DFT results

transition-state theory on rev-vdW-DF2//r2SCAN+rVV10 gives the reaction O-[C3H9Si]* + Ru(acac)3 → O-Ru(acac)2* + [C3H9Si]acac (Ru(acac)3 = tris(acetylacetonato)ruthenium) at a full inhibitor layer of (dimethylamino)trimethylsilane (bound by SiMe3(NMe2) + H* → SiC3H9* + C2H7N; 2.8 per nm²), less one molecule per cell, on a-SiO2 with an OH site density of 4.1 sites/nm² (1.45 nm² cell, gas at 10 Pa) (remark: not checked against measurements; a higher saddle may lie on the way; crowded by its periodic images; one patch of a glass that a learned potential made; the slab has a lower form; with estimated vibrations) a log10 of net reaction events per site per second at 150 °C, disregarding competing reactions of -40.3, a log10 of net reaction events per site per second at 250 °C, disregarding competing reactions of -33.6 and a log10 of net reaction events per site per second at 350 °C, disregarding competing reactions of -28.9.
DFT (r2SCAN) gives an O atom (bonded to 2 In and 1 Ga; 3.99 Å from the defect) at an O vacancy holding two H (charge 0; as two H on metals; the missing O was bonded to 2 In and 2 Zn; nearest metals Zn at 2.1 Å, In at 2.2 Å, Zn at 2.6 Å, In at 3.2 Å and Ga at 3.4 Å) in amorphous InGaZnO4 of low density (5.24 g/cm³) (remark: not checked against measurements; a learned potential made the glass; includes a lasting rearrangement of the glass; with the core hole its sign may differ) an initial-state O 1s core-level binding energy shift relative to the O average in the defect-free film of -0.22 eV and an initial-state O 1s core-level binding energy shift relative to the same atom in the defect-free structure of 0.12 eV.